[r2SCAN] monoclinic MgSi [P2₁/m], dilute limit of Al doping: ΔH_sol(Al) = 0.32 eV, solution enthalpy ΔH_sol of Al at the solid solubility limit = 0.32 eV, lattice volume change per dissolved aluminum atom = 4.6 Å³
[r2SCAN] triclinic Bi₅CoFe₄O₁₅ [P1]: maximum local magnetic moment = 3.63 Bohr magnetons, saturation magnetisation μ_0M_s = 0.00 T, energetic preference for ferromagnetism over the lowest-lying alternative ordering = -203 meV per magnetic atom
[a search for surface states (r²SCAN)] trigonal BaSr₂MgSi₂O₈ [P-3m1] (remark: may differ on a face or cut of like energy): calculated extension of filled surface states into the gap from the valence band edge = 0.31 eV
[r2SCAN] trigonal PbTiTeO₆ [P-31c], neutral O vacancy (VO), O-rich: ΔEf = 2.58 eV